rhombohedral Sc4PdAu2Ga in R-3m, #166, point defect Zn_Ga, substituted fraction x = 1/4 by PBEsol => substitution energy 0.47 eV
orthorhombic NiAu5Cu6 in Cmmm, #65 by optB88-vdW => density of states within about 0.4 eV of the Fermi level 0.331 states/eV per atom
monoclinic Ba2In2Bi2P in C2/m, #12 by PET-OMAD-S (machine-learned potential) => shear modulus (Hill average) 15.17 GPa, Young's modulus (Hill average) 39.37 GPa, Poisson's ratio (Hill average) 0.297, longitudinal speed of sound in a polycrystal 2.734 km/s, transverse speed of sound in a polycrystal 1.468 km/s, elastic Debye temperature 153.5 K
ZrW2Cr2MoN6 in P312 by r2SCAN (remark: doubtful: it includes the strain energy of another functional's geometry) => energy of mixing from ZrW2Mo3N6 and ZrW2Cr3N6 in the P312 structure 102.1 meV/atom
monoclinic uranyl metaborate in C2/c, #15, freestanding sheet, 1 ML by HSE12s (remark: doubtful) => electron effective mass 7.06 m_e
(100)-oriented orthorhombic TiHf2NbO8 surface in Cmmm, #65, 10.1 Å thick film by HSE06 => magnetic moment 0.08 μB/atom
trigonal W3SnS7Se in P3m1, #156, point defect V_W^0 (site 2 of 3), 36-atom simulation cell, with respect to the elemental phases by r2SCAN+SOC (remark: doubtful: it includes the strain energy of another functional's geometry) => formation energy 5.17 eV
BaPt2GeBi in P21/m, (100) surface, 19.1 Å film by HISS (remark: doubtful: it includes the strain energy of another functional's geometry) => surface energy 0.69 J/m2